First-principles data

Al₃P₂As(100) (space group No. 44), 3.9-Å-thick slab | HSE06 | E_vac − E_CBM: 3.43 eV
o-HfO₂(100) (space group No. 29), 10.6-Å-thick slab | HSE06@PBE | E_vac − E_CBM: 2.37 eV [expt.: HfO2 (phase not stated): electron affinity = 2.5 eV]
rutile MgF₂(001), 9.3-Å-thick slab | PBE | E_vac − E_CBM: 1.94 eV
ordered Cd₀.₇₅Zn₀.₂₅Te(010) (space group No. 8), 9.0-Å-thick slab | PBEsol | E_vac − E_CBM: 3.65 eV
Ga₃PAs₂(101̄0) (space group No. 186), 10.2-Å-thick slab | PBEsol | E_vac − E_CBM: 3.99 eV
MgCd₂C₃N₆(010) (space group No. 12), 10.3-Å-thick slab | HSE06@PBE | E_vac − E_CBM: 2.36 eV
Cd₂PI(112̄0) (space group No. 156), 6.5-Å-thick slab | PBE | E_vac − E_CBM: 3.81 eV
rock-salt MgSe (space group Fm-3m), (001) surface, 5.4 Å film | r2SCAN | E_vac − E_CBM: 2.75 eV
corundum-type In₂O₃(0001), 14.8-Å-thick slab | r2SCAN | E_vac − E_CBM: 4.62 eV [expt.: In2O3 (Ia-3): electron affinity = 4.5 eV]
LiInSe2 (space group Pna21), (010) surface, 12.6 Å film | HSE06@PBE | E_vac − E_CBM: 3.91 eV
monoclinic ZrO₂(001) (space group No. 14), 10.4-Å-thick slab | PBEsol | E_vac − E_CBM: 3.50 eV [expt.: ZrO2 (phase not stated): electron affinity = 2.5 eV]
NaLuS₂(112̄0) (space group No. 166), 7.7-Å-thick slab | r2SCAN | E_vac − E_CBM: 2.34 eV
rhombohedral CsGeCl₃(112̄0) (space group No. 160), 11.6-Å-thick slab | HSE06@PBE | E_vac − E_CBM: 2.60 eV
Mo₃SeS₅, 2D sheet | HSE06@PBE (remark: doubtful) | E_vac − E_CBM: 3.94 eV
rock-salt PbTe(001), 9.7-Å-thick slab | SCAN | E_vac − E_CBM: 3.72 eV [expt.: PbTe (Fm-3m): electron affinity = 4.6 eV]
Cd₃SSeTe(112̄0) (space group No. 156), 6.5-Å-thick slab | PBE | E_vac − E_CBM: 3.94 eV
CaMg2Sb2, (0001) film, about 8 Å thick | HSE06@PBE | E_vac − E_CBM: 2.06 eV
GaInO₃(0001) (space group No. 148), 9.4-Å-thick slab | PBEsol | E_vac − E_CBM: 4.55 eV
Ag2Se (space group Cmcm), (100) surface, 6.8 Å film | RPBE | E_vac − E_CBM: 3.59 eV
Ga₂AlSb₃(112̄0) (space group No. 156), 8.8-Å-thick slab | HSE06@PBE | E_vac − E_CBM: 3.73 eV
2H β-GaSe, 2D sheet, N = 3 layers | PBE+D3(BJ) | E_vac − E_CBM: 4.02 eV [expt.: GaSe (phase not stated): electron affinity = 3.35 eV]
wurtzite-derived MgGeN₂(100), 11.0-Å-thick slab | PBE+D3 | E_vac − E_CBM: 3.42 eV
zinc-blende HgTe(110), 4.7-Å-thick slab | HSEsol | E_vac − E_CBM: 3.69 eV [expt.: HgTe (F-43m): electron affinity = 5.5 eV]
alpha-SnS (space group Pnma), sheet, 2 layers | rVV10 | E_vac − E_CBM: 3.49 eV [expt.: SnS (Pnma): electron affinity = 3.65 eV (single crystal, 300 K, XPS and IPES)]